| formula | system | theory | remark | result |
|---|---|---|---|---|
| H3O⁺-assisted cleavage of the Ge–N bond in GeF3-NH2 (a model cluster for the oxidized germanium nitride surface) by HF in water | microsolvated by 3 additional H2O, c(preassociated etchant) = 1 mol/L, associative path | r2SCAN-D4/SMD//B3LYP-D4 | this method missed its lab check | Gibbs free energy of activation ΔG‡ at 25 °C for the greatest climb from the reactants or any previously reached minimum 98.4 kJ/mol; log10 of the per-bond transition state theory rate in s⁻¹ at 25 °C with 1 M preformed etchant complex -4.4 |
| Si-O bond cleavage in Si(OH)3-OH by H3PO4 in aqueous solution | plus 6 explicit H2O, etchant conc. 1 M, proceeding associatively | LC-ωPBE-D3(BJ)/SMD//B3LYP-D4 | this method missed its lab check | Gibbs free energy of activation ΔG‡ at 25 °C for the greatest climb from the reactants or any previously reached minimum 65.6 kJ/mol; log10 of the reaction rate per bond in 1/s from the Eyring equation at 25 °C with 1 M etchant 1.3 |